First-principles data

Pb16AuTi15O48 [I4mm, tetragonal] | r2SCAN | E_form: -2.40 eV/atom
Cu12NbO4(PO4)3 [P3m1] | r2SCAN | clamped-ion permittivity ε_∞ computed with the r2SCAN functional: 5.16
GaHf23N12 [Pmm2, orthorhombic] | r2SCAN | volume: 15.3 Å^3/atom
IrTe2 [C2/m] | r2SCAN+rVV10 | elongation ratio of the Wulff shape: 1.26 | flatness of the equilibrium crystal shape: 1.167 | Wulff area fraction of the main facet family: 29 % | mean surface energy of the equilibrium morphology: 0.86 J/m^2 | E_f of a 5 nm nanoparticle: -0.170 eV/atom | Wadell sphericity of the Wulff polyhedron: 0.91